First-principles data

monoclinic hafnium(IV) oxide (space group P2_1/c), nearest-neighbor F_O–Lu_Hf pair, most favourable atomic arrangement for each defect charge by HSE (remark: not checked against measurements) → relaxation volume (charge -1, Fermi level at the valence band top) 7.1 Å³, relaxation volume (charge -1, Fermi level at the conduction band bottom) 7.0 Å³
PH3 adsorbed on α-cristobalite SiO2(101) with 4.9 OCH3 per nm², coverage 0.61 per nm², intact by HSE06-D3//r2SCAN+rVV10 (remark: not checked against measurements) → adsorption energy (negative if bound) -0.22 eV